Calculated properties

silicon carbide (SiC) (P6_3mc), Si-site Ti at the Si-core 30° partial (Shockley type, basal plane), 4H polytype, Burgers vector 1/3⟨1-100⟩, line along ⟨11-20⟩, glide plane (0001), core structure: glide set, with its core atoms paired along the line, one defect per 12.3 Å of line
functional: r²SCAN
remark: not checked against measurements
charge transition level ε(0/-1) at the dislocation core, relative to the bulk VBM: 2.32 eV

silicon (Si) (Fd-3m), Ti interstitial at the 30° Shockley partial dislocation, Burgers vector 1/6⟨112⟩, line along ⟨110⟩, glide plane (111), core structure: glide set, with its core atoms paired along the line, one defect per 15.4 Å of line
functional: r²SCAN
remark: not checked against measurements
charge transition level ε(+1/0) at the dislocation core, relative to the bulk VBM: 0.61 eV
(+1/0) transition level above the bulk valence band maximum for the defect in bulk material: 0.69 eV